When LaPd2SnP (P4/nmm, #129) is calculated with r2SCAN meta-GGA, the resistivity times mean free path along worst axis is 25.1 ×10⁻¹⁶ Ω m².
When Cu2Zn3 (Imma) is calculated with r2SCAN meta-GGA, the plasma frequency is 7.29 eV, the rms Fermi velocity is 10.5 ×10⁵ m/s, the resistivity times mean free path is 10.1 ×10⁻¹⁶ Ω m², the lowest plasma frequency is 6.14 eV, the highest plasma frequency is 7.82 eV and the resistivity times mean free path along best axis is 8.95 ×10⁻¹⁶ Ω m².
When NH4CaCl3 (Pmc21, #26) is calculated with r2SCAN meta-GGA, the bulk over shear modulus is 2.06, the longitudinal sound speed is 4.98 km/s, the transverse sound speed is 2.70 km/s, the mean sound speed is 3.02 km/s, the Debye temperature is 353 K and the minimum lattice thermal conductivity is 0.89 W/(m K).
We ran r2SCAN meta-GGA on Sc3ZnIn (Cmcm) and found that its quadrupole coupling size (In) is 20.6 MHz and its highest NQR line (In) is 3.42 MHz.